Task: estimate the r2SCAN with HSE06's shift result for amorphous Nb-doped Ta2O5 (9 cation % Nb) (remark: a learned potential made the glass).
Answer: computed Tauc gap 4.567 eV and n at 633 nm 2.104

Q: What does r2SCAN with HSE06's shift give for amorphous SiAlBaON (34.3 at.% Si, 4.2 at.% Al, 3.3 at.% Ba, 18 at.% O and 40.1 at.% N) (remark: a learned potential made the glass)?
A: The computed Tauc gap is 4.683 eV and the n at 633 nm is 1.882.

Q: What does r2SCAN with HSE06's shift give for amorphous Hf57Al43 oxynitride with 11% N (remark: a learned potential made the glass)?
A: The computed Tauc gap is 4.562 eV and the n at 633 nm is 2.003.

Task: estimate the r2SCAN with HSE06's shift result for amorphous Se-Ge-Te-As (11 at.% Ge, 9 at.% Te and 6 at.% As, balance Se) (remark: a learned potential made the glass; this method failed a lab check: Tauc gap, between like materials).
Answer: computed Tauc gap 1.402 eV